Simulation summary

r2SCAN meta-GGA run on YScNi2Si4 (Pmma) finished: net spin moment = 0.00 μB/atom
r2SCAN meta-GGA run on CsK2AuO2 (Pnma) finished: net spin moment = 0.00 μB/atom
DFT (PBE) run on ZrO2 (P42/m) finished: net spin moment = 0.00 μB/atom
r²SCAN+rVV10 run on Cd(OH)Cl·2H2O (P1) finished: net spin moment = 0.00 μB/atom
r²SCAN+rVV10 run on Cs₂Se₂ (P6̄2m, No. 189) finished: net spin moment = 0.00 μB/atom
r²SCAN+rVV10 run on Ho₄ScO₅Br₅ (P4/ncc, No. 130) (remark: 4f moments left out) finished: net spin moment = 0.00 μB/atom
r²SCAN+rVV10 run on CaMgO₂ (R3̄m, No. 166) finished: net spin moment = 0.00 μB/atom
r²SCAN+U+rVV10 run on NiFeO₂ (C2/m, No. 12) finished: net spin moment = 0.00 μB/atom
r²SCAN+U+rVV10 run on FeF4 (I4/m) finished: net spin moment = 0.00 μB/atom
r2SCAN meta-GGA run on V₃C₂ (R3̄m, No. 166) finished: net spin moment = 0.00 μB/atom
r2SCAN meta-GGA run on IrPt₂B₂ (P6₃/mmc, No. 194) finished: net spin moment = 0.00 μB/atom
r²SCAN+rVV10 run on Tl₂YAuTe₃ (P1̄, No. 2) finished: net spin moment = 0.00 μB/atom
r²SCAN+U run on Fe₂(AsO₄)Cl (I4₁/a, No. 88) finished: net spin moment = 0.00 μB/atom
r2SCAN meta-GGA run on Rb₂WBr₆Cl (I4₁/amd, No. 141) finished: net spin moment = 0.10 μB/atom
r²SCAN+U run on Na₃Cr₅O₈ (P6₃/mmc, No. 194) (remark: the magnetic order is undecided) finished: net spin moment = 0.00 μB/atom
HSEsol run on RbAu (P6₃/mmc, No. 194) finished: net spin moment = 0.00 μB/atom
r²SCAN+U run on MnZrCl₆ (R3, No. 146) finished: net spin moment = 0.62 μB/atom
r2SCAN meta-GGA run on Na3Co2O4 (C2/c) finished: net spin moment = 0.00 μB/atom
r2SCAN meta-GGA run on BaCaRe₂N₄ (P4/mmm, No. 123) finished: net spin moment = 0.00 μB/atom
r2SCAN meta-GGA run on Hf₃Zr₂RuSn₃ (P6₃/mcm, No. 193) finished: net spin moment = 0.00 μB/atom
r2SCAN meta-GGA run on Na₅InS₄ (C2, No. 5) finished: net spin moment = 0.00 μB/atom
r2SCAN meta-GGA run on CsAgF₆ (R3̄, No. 148) finished: net spin moment = 0.00 μB/atom
r2SCAN meta-GGA run on Cs₃SbS₄ (P4̄2₁c, No. 114) finished: net spin moment = 0.00 μB/atom
r2SCAN meta-GGA run on half-Heusler LiAlSn finished: net spin moment = 0.00 μB/atom